With HISS, we obtain for oxygen vacancy near the a-HfO2/a-SiO2 interface (1.5 Å into the amorphous SiO2 from interface 1) (remark: one site in one model; shallow levels aren't counted) a stable charge state at the VBM of amorphous HfO2 of 2 e and a stable charge q with the Fermi energy at the amorphous HfO2 conduction-band edge of 0.00 e.

Calculations on Hf_Al defect near the interface between amorphous HfO2 and the amorphous Al2O3 beneath it (0.4 Å into the amorphous Al2O3 from interface 1, at a site bonded to 5 O) with r2SCAN (remark: one site in one model; shallow levels aren't counted) yield a stable charge state at the VBM of amorphous HfO2 of 1 e and a stable charge q with the Fermi energy at the amorphous HfO2 conduction-band edge of -1 e.